1. amorphous Al2O3 with 7.2 OH per nm², Cl atom (in CH3Cl2Si; bonded to Si; one of 2 alike) of reacted SiMeCl3 (split into CH3Cl2Si (on O) and Cl (with no bond to the surface)), coverage 0.90 per nm²: r²SCAN ΔSCF on r²SCAN+rVV10 geometries (remark: not checked against measurements; one small patch, and a learned potential made the glass; the surface is metastable, as it has a lower form; other products may be lower) core-level Cl 2p3/2 binding-energy shift (relative to Cl bonded to Si in gaseous SiMeCl3) -1.23 eV, initial-state part of the Cl 2p3/2 shift (relative to Cl bonded to Si in gaseous SiMeCl3) -0.58 eV, final-state (screening) part of the Cl 2p3/2 shift (relative to Cl bonded to Si in gaseous SiMeCl3) -0.65 eV
2. Pca21-phase ZrO2 with silicon on 6.25% of its cation sites and charge-uncompensated vacancies on 3.12% of its O sites, stress-free, one quasi-random Zr30Si2O62 cell, uniform polarization reversal with oxygen crossing the cation planes, through Pbcm: LDA (remark: the same calculation in r2SCAN+rVV10 missed its lab check; real films switch at far lower fields) intrinsic coercive field from the path's steepest slope (forward) 17.4 MV/cm, intrinsic coercive field from the path's steepest slope (backward) 23.3 MV/cm